- tetragonal SrTiO3 (space group I4/mcm), Cd on Ti's site, charge -1, spin 1/2, about C1 symmetry, nucleus: O with 1 Ti at 1.81 Å, 1 Cd at 2.14 Å and 4 Sr at 2.58 to 3.04 Å, 5.01 Å from the atom with the most spin: HSE06 (remark: this charge is never the stable one; some of the distortion may be the host's own) ¹⁷O principal hyperfine coupling constant (smallest in magnitude) -1.91 MHz, ¹⁷O A-tensor eigenvalue of intermediate magnitude -1.99 MHz, largest-magnitude principal value of the ¹⁷O hyperfine tensor -8.35 MHz, core contribution to the ¹⁷O Fermi contact term 1.73 MHz
- cyclo[C(CH$_{3}$)CH$_{2}$CH$_{2}$CH$_{2}$CH$_{2}$]_ads → cyclo[C(CH$_{3}$)CH$_{2}$CH$_{2}$CH$_{2}$CH]_ads + H_ads at the Hf/N-terminated HfN(100) surface: rev-vdW-DF2 (remark: this method missed its lab check) activation barrier relative to the adsorbed reactant 1.16 eV
- amorphous In-Zn oxide (In:Zn = 1:2), O atom (bonded to 1 In and 3 Zn; 3.72 Å from the defect) at an O vacancy (charge +2; the missing O was bonded to 1 In and 3 Zn; nearest metals Zn at 2.1 Å, Zn at 2.3 Å, In at 2.6 Å, Zn at 2.9 Å and Zn at 2.9 Å): r2SCAN (remark: not checked against measurements; a learned potential made the glass; without the cell's charged background, about 0.2 eV higher per unit of positive charge; with the core hole its sign may differ) initial-state ΔBE(O 1s) vs. the O mean in the defect-free film 0.21 eV, O 1s binding energy shift in the initial-state approximation, relative to the same atom without the defect -0.07 eV
- OH-terminated α-cristobalite SiO$_{2}$(101) with 4.9 single Si-OH groups per nm², band of the symmetric Si-C stretch of CH3 bonded to Si (mixed with the symmetric Si-O stretch of O bonded to two Si; one mode per cell) at the reacting site before the step O-SiMe3* + MgCp2 → O-Mg(C5H5)* + Si(C5H5)Me3 (earlier: SiMe3(NMe2) binds at O-H and loses NMe2 as HNMe2), lateral cell size 1.6 nm²: rev-vdW-DF2 (remark: such values missed their lab check in r2SCAN+rVV10; less sure, as it couples to atoms that were held) ν̃_harm 579 cm^-1
- F$_{2}$ adsorbed on aminated monoclinic HfO$_{2}$(001), with 3.8 bridging NH$_{2}$ and 3.8 bridging OH per nm², coverage 0.95 per nm², reacted: split into F (on N) and F (on Hf), 1 F-F bond opened: RPBE-D3//r²SCAN+rVV10 (remark: not checked against measurements; the surface is metastable, as it has a lower form; other products may be lower) E$_{ads}$ for reactive adsorption from the gas phase (negative if exothermic) -4.10 eV
- the reaction CH3CH(CH3)O* → CH3CH(CH2)O* + H* on Si/Ti-terminated Ti5Si3(0001): rev-vdW-DF2 (remark: this method missed its lab check; the program warned about an electronic state; further bonds break past the saddle) activation barrier relative to the adsorbed reactant 1.00 eV
- diamond cubic silicon (space group Fd-3m), substitutional Au atom adjacent to an interstitial C atom, total spin moment of 1 μB in the 0 charge state and 0 μB in the -1 charge state: HISS (remark: the spin is unsure; the same atoms are lower as another defect; may be a broken-symmetry spin state) offset ΔQ of the potential energy curve minima for charge states 0 and -1 1.37 amu^½ Å, max. atomic displacement, 0/-1 0.09 Å
- cubic lithium aluminide (space group Fd-3m), interstitial C atom adjacent to a Li monovacancy: PBEsol + defect scattering theory (remark: not checked against measurements; only metastable, as the same atoms are lower as a pair; another form has nearly the same energy) dilute-limit defect resistivity per at.% 115 μΩ cm per at.%
- cubic trinickel silicide (space group Pm-3m), P hopping between interstitial positions, path involves Ni kick-out, forming P_Ni: r²SCAN+rVV10 + harmonic transition-state theory on rescaled r²SCAN geometries and vibrations (remark: not checked against measurements; the small cell strains the interstitial, raising its energy; the small cell strains the saddle, raising its energy; one saddle of the network is mostly a move of host atoms, with an assumed prefactor; one hop wasn't confirmed by a DFT saddle, so a barrier may be higher; most of the impurity would be trapped at vacancies, so a measured diffusivity would be lower) log10 diffusivity (m²/s, T = 100 °C) -14.7, log10 diffusivity (m²/s, T = 400 °C) -11.4, log10 diffusivity (m²/s, T = 800 °C) -9.9, diffusion E$_{a}$ (local Arrhenius slope, 400 °C) 0.54 eV, log₁₀ of the diffusivity prefactor in m²/s at 400 °C -7.3
- a 6-layer stack of WS2 in AbA CaC AbA BcB CaC AbA stacking, sites lettered from the bottom, anions in capitals: rev-vdW-DF2 with spin-orbit coupling (remark: not checked against measurements) VBM at Γ relative to the vacuum level above -5.447 eV, layer 1 contribution to the VBM (layers counted from the bottom) 0.00 %, layer 2 contribution to the VBM (layers counted from the bottom) 2 %, layer 3 contribution to the VBM (layers counted from the bottom) 9 %, layer 4 contribution to the VBM (layers counted from the bottom) 29 %, layer 5 contribution to the VBM (layers counted from the bottom) 44 %
- structurally distorted (100)-oriented cubic TaN with a bare surface, C atom (bonded to 3 H and Al, and to Ta of the surface) of intact adsorbed AlMe2(OiPr), surface coverage 0.65 nm⁻²: r²SCAN+rVV10 (remark: the thin slab distorts; the surface is metastable, as it has a lower form) d(C–H) 1.10 Å, d(C–Al) 2.02 Å, bond length between adsorbate C and surface Ta 2.59 Å, height above the topmost non-hydrogen atom of the adsorbate-free surface 2.0 Å
- ZnO (P63mc) with Mo on 1.39% of the Zn sites (5.9×10²⁰ cm⁻³), periodic array of neutral dopants, at the undoped r2SCAN lattice, site symmetry 3m, no spin-orbit coupling: TASK on r²SCAN geometries (remark: not checked against measurements) mean energy of the second-lowest minority-spin Mo d level in the conduction band relative to the VBM 4.75 eV, E$_{bottom}$ of the second-lowest minority-spin Mo d level in the CB measured from the VBM 4.55 eV, highest energy of the second-lowest minority-spin molybdenum d level in the conduction band above the valence-band top 5.15 eV, occupied fraction of the second-lowest minority-spin Mo d-like level in the CB 0.0 %, fraction on Mo of the second-lowest minority-spin Mo d level in the conduction band 47 %